half-Heusler FeTaSb in No. 216 by LDA → effective mass of electrons 0.34 mₑ
InY2AlN4 in P-4m2 by r2SCAN → bulk modulus 127 GPa
Sb2STe2, free-standing 2D crystal, strained +2.25% along both in-plane axes by PBE+D2 (remark: doubtful: the k-points may have missed a band edge, or a crossing of bands) → theoretical bandgap 0.84 eV
TiTa2C2 in No. 166 by PET-OMat-S (machine-learned potential) → GH 134.6 GPa, Hill-averaged Young's modulus 339.4 GPa, C11 436.1 GPa, C12 115.8 GPa, C13 144.2 GPa, C33 446.0 GPa